DFT results

Within DD-PBE0 on HSE06 geometries, a Zr$_{\mathrm{Hf}}$-W$_{\mathrm{Hf}}$ pair in baddeleyite-type HfO$_2$ (charge +1, spin 1/2, about C1 symmetry, nucleus: Hf with 7 O at 2.04 to 2.28 Å, 3.41 Å from the atom with the most spin) (remark: hardly checked against measurements for such a metal; the isotropic part lacks core polarization) is found to have an isotropic hyperfine coupling constant of ¹⁷⁷Hf of 7.47 MHz and a dipolar ¹⁷⁷Hf hyperfine coupling constant T (A∥ = a$_{iso}$ + 2T) of 0.67 MHz.